At the transition-state theory on ωB97M-V//r2SCAN+rVV10 level, the reaction O-H* + PH3 → O-PH2* + H2 on a-SiO2 with a surface OH coverage of 4.1 per nm² (1.45 nm² cell, gas at 10 Pa) (remark: r2SCAN+rVV10 missed its lab check on sticking probabilities; one patch of a glass that a learned potential made; the slab has a lower form) shows an activation energy for reaction out of the adsorbed state from the Arrhenius equation at 250 °C of 3.04 eV, a log k (base 10, k in s⁻¹) for the surface reaction from the adsorbed state at 250 °C of -18.3, a log10 of the reverse rate constant in s⁻¹ at 250 °C of -14.6 and a base-10 logarithm of the reactive sticking coefficient, 250 °C of -29.7.